DFT results

NiAs-type SnIr [P63/mmc], Co(Sn), 16.7% Co substitution / DFT (PBEsol) / electronic density of states near the Fermi level (within about 0.4 eV) 0.728 states/eV per atom / spin polarisation near the Fermi level -27.16 % / net spin magnetisation per cell 2.808 μ_B / largest on-site spin moment 2.041 μ_B
CdMgS2 [Pmc21], neutral Cd(Mg), 32-atom cell, μ_i = μ_i(pure element) / PET-OMAD-S (machine-learned potential) / energy of formation 1.59 eV
PtSrO3 [Cmcm] / r2SCAN meta-GGA / E_form -1.72 eV/atom
rutile germanium dioxide, Be(Ge), on 1 of 16 sublattice sites / HSE06 hybrid DFT (remark: doubtful: the run may have ended in a false, metastable or unconverged electronic or spin state) / calculated widest gap in the density of states around E_F 3.654 eV / calculated gap between the highest occupied and lowest unoccupied levels 0.049 eV [measured: undoped GeO2 (rutile, P42/mnm): band gap 4.6 eV]
InKIBr2 [P1] / r2SCAN meta-GGA / average volume per atom 39.0 A^3/atom
InMnVF6 [P312], (11-20) surface, 5.5 Å film / DFT (PBEsol) / surface energy σ 0.25 J/m²
Co3Si [Pm-3m], (311) surface plane, 10.4-Å-thick slab / r2SCAN meta-GGA / largest on-site spin moment 1.831 μ_B
SnZnCdO4 [Pmma], Cl(O) (5-fold site), 12.5% Cl substitution / r2SCAN meta-GGA / a-axis lattice constant 6.546 Å / unit cell dimension b 3.359 Å / c 8.822 Å / ΔV_atom/V_atom 7.214 %
MnVRb2F6 [Fm-3m], neutral Vac(Rb), 30 atoms/cell / MN15-L (remark: doubtful) / net spin magnetisation per cell 9.064 μ_B / largest on-site spin moment 2.522 μ_B
AuPd2Ba [R-3m], (11-20) surface plane, 4.6-Å-thick slab / SCAN+rVV10 / electron work function 3.94 eV
MgAu6 [P4/mmm], neutral Mg vacancy, 28-atom cell, Mg-rich / MS1 (remark: doubtful: it includes the strain energy of another functional's geometry) / energy of formation 2.32 eV
ZnPdBaSb2 [P4/nmm] / HSE06 hybrid DFT (remark: doubtful: it includes the strain energy of another functional's geometry) / E_form -0.81 eV/atom